Computed values

MnZn2Br6 [Ibam]; r2SCAN+U+rVV10; NN Zn–Br separation: 2.41 Å; NN Mn–Br separation: 2.53 Å
C16H12BrNO2 [P-1]; r2SCAN+rVV10; NN C–H separation: 1.08 Å; NN C–O separation: 1.21 Å; nearest-neighbour C–C distance: 1.35 Å; NN C–N separation: 1.38 Å; NN C–Br separation: 1.85 Å
Hg3Ac2O6 [C2/m]; r2SCAN shifted to the HSE06 gap; zero-frequency electronic refractive index: 2.05; ion-clamped dielectric constant: 4.22; 589 nm refractive index: 2.11; double refraction at long wavelengths: 0.319; birefringence Δn at 589 nm: 0.352; Abbe value: 26
VSnTl2F6 [Pmmn]; r2SCAN+U; energy above the convex hull: 90 meV/atom; mass density: 6.32 g/cm^3; heat of formation with spin-orbit effects included: -2.327 eV/atom